At the r2SCAN on HSE06 geometries level, titanium substituting for silicon complexed with a silicon-on-nitrogen antisite (Ti<sub>Si</sub>–Si<sub>N</sub>) in β-Si<sub>3</sub>N<sub>4</sub> (space group P6<sub>3</sub>/m) (charge +3, spin 1, on the N site with 3 Si at a mean 1.74 Å, about Cs symmetry, nucleus: N with 3 Si at 1.74 to 1.78 Å and 1 Ti at 2.59 Å, 2.59 Å from the atom with the most spin, mean of 2 alike) shows a quadrupolar coupling constant C<sub>Q</sub> for nitrogen-14 of -1.63 MHz and a local spin population from Voronoi analysis of 0.018 electrons.

At the r2SCAN on HSE06 geometries level, sulfur substituting for nitrogen complexed with carbon substituting for nitrogen (S<sub>N</sub>–C<sub>N</sub>) in wurtzite AlN (charge +1, spin 1/2, about Cs symmetry, nucleus: N with 4 Al at 1.87 to 1.90 Å, 3.07 Å from the atom with the most spin, mean of 2 alike) shows a quadrupolar coupling constant C<sub>Q</sub> for nitrogen-14 of -0.14 MHz and a local spin population from Voronoi analysis of 0.044 electrons.

At the r2SCAN on HSE06 geometries level, oxygen substituting for nitrogen complexed with a nitrogen-on-boron antisite (O<sub>N</sub>–N<sub>B</sub>) in h-BN (space group P6<sub>3</sub>/mmc) (at the measured lattice, charge 0, spin 1/2, about Cs symmetry, nucleus: N with 2 N at 1.39 Å, part of the defect and with the most spin) shows a quadrupolar coupling constant C<sub>Q</sub> for nitrogen-14 of 4.56 MHz and a local spin population from Voronoi analysis of 0.667 electrons.

According to r2SCAN on HSE06 geometries, N on O's site next to N on O's site in rutile GeO2 (space group P42/mnm) (charge -1, spin 1/2, about C1 symmetry, nucleus: N with 3 Ge at 1.90 to 1.92 Å, part of the defect and with the most spin) has a quadrupolar coupling constant C<sub>Q</sub> for nitrogen-14 of 3.00 MHz and a local spin population from Voronoi analysis of 0.791 electrons.